Formula; Symmetry; System; Method; Remark; Formation energy [eV]
Cd₃Mg₂Te₆Zn; P4̄m2; neutral cadmium on the magnesium site, 24 atoms per supercell, pure elements as reference; SevenNet-l3i5 (machine-learned potential); -; 0.82
Nb₁₅Ti; Pm3̄m; neutral vacancy on the niobium sublattice (site 3 of 4), 32-atom simulation cell, Ti-rich chemical potentials; PET-OMat-S (machine-learned potential); -; 2.55
ordered In₀.₄Al₀.₆P₀.₈Sb₀.₂; Cm; neutral native phosphorus interstitial, 30 atoms per supercell, pure elements as reference; r2SCAN meta-GGA; -; 2.66
AgCsKSb; Ama2; neutral silver on the potassium site, 32 atoms per supercell, pure elements as reference; MS0; doubtful: it includes the strain energy of another functional's geometry; 1.55
Y2Sc3InN6; Pmm2; neutral Sc interstitial, 24-atom cell, from the pure elements; r2SCAN meta-GGA; -; 4.87
CuAl2-type diiron boride; -; neutral boron on the iron site, 24-atom simulation cell, Fe-rich chemical potentials; SevenNet-0 (machine-learned potential); -; 3.12
ordered LaPt₂Ga₁.₅Al₀.₅; P4̄m2; neutral platinum on the lanthanum site, 30 atoms per supercell, pure elements as reference; SOGGA; doubtful: it includes the strain energy of another functional's geometry; 3.65
K₂PbTe₄Zr; P2/m; neutral lead on the tellurium site (next to 3 K, 1 Pb and 2 Zr), 32 atoms per supercell, pure elements as reference; rVV10; doubtful: it includes the strain energy of another functional's geometry; 2.64
C₅Si₄Ti; I4̄; neutral silicon on the carbon site (next to 3 Si and 1 Ti), 40 atoms per supercell, pure elements as reference; AM05; doubtful: it includes the strain energy of another functional's geometry; 2.93
Al₂As₇GaIn₄; Cm; neutral vacancy on the arsenic sublattice (site 2 of 7), 42 atoms per supercell, pure elements as reference; MACE-MPA-0 (machine-learned potential); -; 2.17
Y2HfZrN4; P2/m; neutral Hf vacancy, 64-atom cell, from the pure elements; r²SCAN+SOC; doubtful: it includes the strain energy of another functional's geometry; 3.63
ordered Hf₁.₅Zr₀.₅N; C2/m; neutral hydrogen interstitial, 36 atoms per supercell, pure elements as reference; r2SCAN meta-GGA; -; -1.16
Cs₂Li₂O₄Ti; P1̄; neutral vacancy on the oxygen sublattice (site 3 of 4), 36 atoms per supercell, pure elements as reference; DFT (PBEsol); -; 6.08
ScInTe2; R3m; neutral In vacancy, 28-atom cell, from the pure elements; r2SCAN meta-GGA; -; 0.17
FePd9Ag2; P4/mmm; neutral Ag-on-Pd antisite (site 1 of 4), 24-atom cell, from the pure elements; DFT (PBEsol); -; 0.40
Cd₆SSe₂Te₃; C222; neutral vacancy on the selenium sublattice, 24 atoms per supercell, pure elements as reference; r2SCAN meta-GGA; -; 2.91
N₃Nb₂Zr; R32; neutral carbon interstitial, 48 atoms per supercell, pure elements as reference; HSE06 hybrid DFT; doubtful: it includes the strain energy of another functional's geometry; 4.51
Ni₉Sb₂Ti; P4/mmm; neutral vacancy on the titanium sublattice, 48 atoms per supercell, pure elements as reference; r2SCAN meta-GGA; -; 3.43
C₅NTi₃V₃; P4/mmm; neutral vacancy on the carbon sublattice (site 1 of 3), 48 atoms per supercell, pure elements as reference; r²SCAN+D3(BJ)-ATM; doubtful: it includes the strain energy of another functional's geometry; 0.43
Al₂O₆W; P3̄1m; neutral vacancy on the aluminum sublattice, 27 atoms per supercell, pure elements as reference; LAK; -; 12.08
NNi₂Si₂Sr; I4/mmm; neutral vacancy on the nitrogen sublattice, 30 atoms per supercell, pure elements as reference; r²SCAN+rVV10; -; 2.77
Ti4Ir3; P-1; neutral Ti vacancy (site 5 of 5), 28-atom cell, Ti-rich; DFT (PBEsol); -; 2.70
F₅Nb₂; Im3̄m; neutral native niobium interstitial, 42-atom simulation cell, Nb-rich chemical potentials; HSE06 hybrid DFT; doubtful: it includes the strain energy of another functional's geometry; 2.61
AgBa₂CIr; P4/mmm; neutral vacancy on the barium sublattice, 30 atoms per supercell, pure elements as reference; DFT (PBEsol); -; 2.46
In₂LaMg₆; P4/mmm; neutral vacancy on the lanthanum sublattice, 36 atoms per supercell, pure elements as reference; r²SCAN-L; doubtful: it includes the strain energy of another functional's geometry; 3.13
ordered In₀.₆Al₀.₄Sb; Cm; neutral vacancy on the antimony sublattice (site 2 of 5), 30 atoms per supercell, pure elements as reference; PET-MAD-S 1.6 (machine-learned potential); -; 2.65
HgSe₄SiTl₂; I4̄2m; neutral vacancy on the silicon sublattice, 32 atoms per supercell, pure elements as reference; r²SCAN+SOC; doubtful: it includes the strain energy of another functional's geometry; 3.45
As₂Nb₅Si; C2/c; neutral niobium on the arsenic site, 32 atoms per supercell, pure elements as reference; r²SCAN+D3(BJ)-ATM; -; 2.75
Mg2FePd9; P4/mmm; neutral Mg-on-Pd antisite (site 3 of 4), 48-atom cell, from the pure elements; r2SCAN meta-GGA; -; -0.90
I₄STl₆; P4/mnc; neutral vacancy on the iodine sublattice, 44 atoms per supercell, pure elements as reference; BEEF-vdW; doubtful: it includes the strain energy of another functional's geometry; 2.70
AlCr₇Ta₃V; P3m1; neutral vacancy on the chromium sublattice (site 2 of 3), 36 atoms per supercell, pure elements as reference; DFT (PBEsol); -; 2.94
Al₇As₂P₅; R3m; neutral vacancy on the aluminum sublattice (site 5 of 7), 56 atoms per supercell, pure elements as reference; MS0; doubtful: it includes the strain energy of another functional's geometry; 5.50